Computed values

amorphous SiO2 with 4.1 OH per nm², band of the Si-O stretch of OH bonded to Si (mixed with the bend of OH bonded to Si; one mode per cell) at the reacting site after the step O-H* + Si(nPr)Cl3 → O-Si(nPr)Cl2* + HCl, 1.5 nm² cell | rev-vdW-DF2 (remark: not checked against measurements; one small patch, and a learned potential made the glass; the product may have lower forms) | infrared intensity I_⊥ (per cell, field perpendicular to the surface plane) 40 km/mol
adsorbate-free Si(001)-(2x1), band of the Ge-Si stretch of SiH bonded to two Cl and Ge (mixed with the motion of the slab's own bonds; one mode per cell) at the reacting site after the step SiH2Cl2(g) → SiHCl2* + H* (at the two atoms of one dimer (bare Si and bare Ge)), A_cell = 2.4 nm² | rev-vdW-DF2 (remark: not checked against measurements; the product may have lower forms) | infrared intensity I_⊥ (per cell, field perpendicular to the surface plane) 0.1 km/mol